{"compound": "1T-chromium disulfide", "method": "r2SCAN+rVV10", "incompressibility [GPa]": 56}